Simulation summary

Crystal, Case, Theory, Remark, Minimum B-O distance between adsorbate B and surface O [Å], Largest Δd(B-Cl) on adsorption [Å]
BCl3 adsorbed on α-cristobalite SiO2(101) with 2.4 × 10¹⁴ OSiMe3 and 2.4 × 10¹⁴ OH per cm², "coverage 0.61 per nm², intact", r2SCAN+rVV10, "distant slab atoms move, so it may depend on the cell's size; one of several forms of this termination; at best metastable, as a reacted form is lower in r2SCAN+rVV10", 1.61, 0.094